At the harmonic transition-state theory on RPBE//rev-vdW-DF2 level, the reaction Mo(C6H6)* → Mo(cyclo[CCHCHCHCHCH])* + H* on Si-terminated Mo3Si(110) precovered with 17.7 Si per nm² (simulation cell of 1.35 nm² in the surface plane) (remark: the barrier may be far too high, as the path may not begin at the reactant's lowest pose; the surface itself rearranges; the search may have missed a lower arrangement of the layer; the barrier may be too low, as DFT didn't follow the whole path) shows a log10 of the forward rate constant in s⁻¹ (200 °C) of 0.7, a log10 of the forward rate constant in s⁻¹ (300 °C) of 3.0 and a log10 of the forward rate constant in s⁻¹ (400 °C) of 4.7.
At the rev-vdW-DF2//r2SCAN+rVV10 level, a rearranged form of fluorinated α-Al2O3(1-102), with terminal F and bridging F, after adsorbing 6.6 HF per nm² (1.22 nm² cell) (remark: a rebuilt layer, which a real surface needn't reach) shows a shift of the vacuum level from the unmodified surface (against the potential deep in the slab) of -0.50 eV.
At the HSE06 hybrid DFT level, a Mg–Sn defect pair (Mg_Hf–Sn_Hf) in baddeleyite-type hafnium oxide (charge -1, spin 1/2, about C1 symmetry, nucleus: Hf with 7 O at 2.03 to 2.21 Å, 2.17 Å from the atom with the most spin) (remark: this charge is never the stable one) shows a net spin on the atom (in its Voronoi cell) of -0.012 electrons, a net s spin on the atom (in its PAW sphere) of -0.001 electrons, a net p spin on the atom (in its PAW sphere) of -0.001 electrons and a net d spin on the atom (in its PAW sphere) of -0.012 electrons.
At the r2SCAN+rVV10//rev-vdW-DF2 level, cleavage of hydrogen from surface-bound CH3CCH2, with CH2CCH2 and H both staying adsorbed, on NiAl(100) terminated by aluminum (remark: not checked against measurements) shows a reaction energy (each species adsorbed separately) of -0.47 eV.
At the r2SCAN meta-GGA level, a silica(01-11) slab [P3121, No. 152] (α-quartz structure, 16.7 Å slab, with a stepped cut in a cell of 7.31 × 9.83 Å at 110°) (remark: the slab may have begun to change phase, so it may depend on the thickness; the clean faces are a reconstruction, which may need heat to form; may depend on the slab's thickness; the indices depend on the axes' setting, which may be turned 180° about c from the usual one; may be a surface state) shows a depth of the highest filled level below the vacuum level (the lower of its 2 distinct values) of 8.21 eV and a depth of the highest filled level below the vacuum level (the higher of its 2 distinct values) of 8.45 eV.
At the r2SCAN meta-GGA level, interstitial Na (Na_i) diffusion in tantalum nitride [P-62m, No. 189] (remark: not checked against measurements) shows a migration barrier (within the (001) plane) of 1.48 eV and a migration barrier (in all three dimensions) of 1.75 eV.
According to HSE06 hybrid DFT, Be on Si's site in 3C-SiC [F-43m] (3C polytype, charge -1, spin 1/2, about C3v symmetry, nucleus: Be with 3 C at 1.82 to 1.83 Å, part of the defect, 2.3 Å from the atom with the most spin) has a net p spin on the atom (in its PAW sphere) of 0.019 electrons.
At the GGA-PBEsol level, the band of the antisymmetric C-H stretch of CH3 bonded to Si (the lower in wavenumber of 2 such; one mode per cell) at the reacting site after the step O-H* + O-SiMe2(NMe2)* → (O)2SiMe2* + HNMe2 (earlier: SiMe2(NMe2)2 binds at O-H and loses NMe2 as HNMe2) on amorphous InGaZnO4 surface with 6.9 OH groups per nm² (lateral cell size 1.2 nm²) (remark: not checked against measurements; one small patch, and a learned potential made the glass; the product may have lower forms; rough, from few k-points) shows an infrared intensity (per cell, summed over both in-plane directions) of 8.9 km/mol.
According to r2SCAN meta-GGA, Ta migration by the vacancy mechanism in NbN [P-6m2] (on Nb's site, paired with a vacancy of Nb) has a Bader charge of Ta (in the lowest state) of 1.79 e, a magnetic moment of Ta (in the lowest state) of 0 μB, a relaxation volume (in the lowest state) of -4.9 Å³ and a shortest Ta-N distance (in the lowest state) of 2.14 Å.
According to transition-state theory on r2SCAN+rVV10, the reaction Ge-O + HCl → Ge-Cl + H-O of one molecule with one Ge-O bond in amorphous GeO2 network (one bond chosen as representative, 1.75 Å long, coordination 4 O at the attacked Ge and 2 Ge at the leaving O, angle at that O 126°) (remark: not checked against measurements; a learned potential made the glass; may be several orders of magnitude too high; the highest of 2 saddles; no tunnelling or back reaction) has a log10 of the rate constant in s⁻¹ (once the molecule is beside the bond, 25 °C) of -4.9 and a log10 of the rate per bond in s⁻¹ (in equilibrium with the gas at 1 bar, 25 °C) of -6.3.
At the GGA-PBEsol level, a lone Pd adatom on stepped Cu(111) at the B step (triangular microfacet) (remark: the same calculation in r2SCAN+rVV10 missed its lab check on metal adatoms) shows an adsorption energy at the step's foot, from the free atom (negative if bound) of -4.365 eV.
At the r2SCAN meta-GGA level, a Si vacancy decorated with 4 H near the a-SiO2/a-InGaZnO4 heterointerface (a-SiO2 side of interface 1, d = 1.8 Å) (remark: one site in one model; shallow levels aren't counted) shows a stable charge with the Fermi level at the VBM of amorphous InGaZnO4 of 1 e and a stable charge with the Fermi level at the CBM of amorphous InGaZnO4 of 0.00 e.
At the rev-vdW-DF2 level, CH3 adsorbed on the ZrAl3(110) surface, D0₂₃ structure, Al-terminated shows a zero-point energy change on adsorption of 0.13 eV, a net Bader charge on the adsorbate of -0.72 e, a work function change on adsorption (one adsorbate per 1.47 nm²) of 0.09 eV and a highest harmonic wavenumber of the adsorbate of 3000 cm-1.
At the r2SCAN meta-GGA level, a free-standing 1.39 nm thick (111) film of TiAl [P4/mmm] (indices of the four-atom cell, 6 atomic layers) (remark: a lower magnetic state may have been missed; magnetic here, unlike the bulk, perhaps spuriously) shows a density of states at the Fermi level of 0.583 states/(eV atom).
According to r2SCAN with semicore states, an In atom (bonded to 5 O at 2.08 to 2.19 Å) in amorphous In-Zn oxide (In:Zn = 2:1) (defect-free, quenched sample 5) (remark: such values missed their lab check, which had only other elements; a learned potential made the glass; the sign means little, as η is near 1) has a quadrupole coupling C_Q of ¹¹⁵In of 175 MHz.
At the RPBE-D3//r2SCAN+rVV10 level, EtSH adsorbed on hydroxylated MgO(111), with 13.1 bridging OH per nm² (molecularly adsorbed at 1.09 per nm²) (remark: not checked against measurements) shows an adsorption energy (negative if bound) of -0.55 eV.
At the HSE06 ΔSCF on r2SCAN+rVV10 geometries level, an N atom (bonded to 2 C and Hf; accepting an H bond from O; one of 3 alike) of intact adsorbed Hf(NMe2)4 on OH-terminated AlN(0001) with H2O replacing OH on one in four of the top Al atoms (surface concentration Γ = 1.00 nm⁻²) (remark: its lab check passed, but had no case like this; the slab has an unscreened polarization field; the surface is metastable, as it has a lower form; the slab's own field lowers the top's lines by roughly 0.55 eV against the substrate's; at best metastable, as a reacted form is lower) shows a core-level N 1s binding energy (from the vacuum level of the adsorbate-free surface, calibrated to one measured line) of 402.64 eV and a core-level N 1s binding-energy shift (relative to the substrate's own line) of 0.74 eV.
At the rev-vdW-DF2 level, Zn(C2H5)2 on Br-precovered Mo(110) (5.3 Br/nm²) (simulation cell of 1.12 nm² in the surface plane) (remark: the layer rearranges into a higher form than its reference, and a lower one may exist) shows a shortest bond from adsorbate Zn to surface Mo of 2.64 Å, a longest Zn-C bond length within the adsorbate of 2.03 Å and a C-C bond length within the adsorbate of 1.53 Å.
According to r2SCAN meta-GGA, an O atom (bonded to 1 In and 3 Zn; 2.96 Å from the defect) at an O vacancy holding two H (charge 0; as two H on metals; the missing O was bonded to 1 In, 1 Ga and 2 Zn; nearest metals Ga at 1.6 Å, Zn at 1.9 Å, In at 2.5 Å, Zn at 2.7 Å and Zn at 3.4 Å) in amorphous oxide with a metal composition of In:Ga:Zn = 4:2:3 (remark: not checked against measurements; a learned potential made the glass; with the core hole its sign may differ) has an initial-state O 1s binding-energy shift (relative to its element's mean in the defect-free film) of -0.27 eV and an initial-state O 1s binding-energy shift (relative to the same atom without the defect) of 0.14 eV.
At the TASK on r2SCAN geometries level, InN (P63mc) with Se on 1.39% of the N sites (4.5×10²⁰ cm⁻³) (periodic array of neutral dopants, at the undoped r2SCAN lattice, no spin-orbit coupling) (remark: the same calculation in HSE06 missed its lab check) shows a rise of the absorption edge (undoped host with as many electrons in rigid bands) of 1.279 eV, an optical effective mass (undoped host with as many electrons in rigid bands) of 0.308 m_e and a unscreened plasma energy (undoped host with as many electrons in rigid bands) of 1.41 eV.
According to r2SCAN with HSE06 band edges, Cl on the S site (Cl_S) in ordered ZnSe0.25S0.75 [P-43m, No. 215] (chemically ordered alloy) (remark: the host's gap may be too narrow; this method missed its lab check) has a transition level above valence band (+1/-1) of 2.87 eV and a transition level below conduction band (+1/-1) of 0.16 eV.
According to r2SCAN meta-GGA, an O atom (of a hydroxyl; neighbours Ga at 1.88 Å (which has 4 O), Ga at 1.91 Å (5 O); H at 0.997 Å; 1.0 Å from the defect) at interstitial H (charge +1; as a hydroxyl; nearest metals Ga at 2.5 Å, Ga at 2.6 Å, Ga at 2.6 Å, Ga at 2.7 Å and Ga at 3.3 Å) in amorphous Ga-Zn oxide (Ga:Zn = 5:1) (remark: not checked against measurements; a learned potential made the glass; includes a lasting rearrangement of the glass; without the cell's charged background, about 0.2 eV higher per unit of positive charge; with the core hole its sign may differ) has an initial-state O 1s binding-energy shift (relative to its element's mean in the defect-free film) of 0.45 eV and an initial-state O 1s binding-energy shift (relative to the same atom without the defect) of 0.33 eV.
According to HSE06 hybrid DFT, near-interface N_O in an a-Al2O3/a-In3GaZn2O8 stack (a-In3GaZn2O8 side, 2.4 Å from interface 1, local coordination 2 Ga + 1 Zn) (remark: one site in one model; the glass itself may hold the carrier; includes a wider rearrangement of the stack; not converged with the cell's size; its depth differs with its charge; this method missed its lab check; includes rebonding) has a mass-weighted displacement ΔQ between the charge states (+5/0) of 33.8 amu^½ Å.
According to r2SCAN ΔSCF, a Mo–Zn defect pair (Mo_In–Zn_In) in bixbyite indium oxide [Ia-3, No. 206] (charge +2, on the In site with 6 O at 2.13 to 2.23 Å, atom: Zn with 4 O at 1.96 to 2.14 Å, part of the defect) (remark: such values missed their lab check, which had only other elements) has a core-level Zn 2p binding-energy shift (relative to Zn on In's site at charge -1) of 1.35 eV, an initial-state part of the Zn 2p shift (relative to Zn on In's site at charge -1) of 1.56 eV and a final-state (screening) part of the Zn 2p shift (relative to Zn on In's site at charge -1) of -0.21 eV.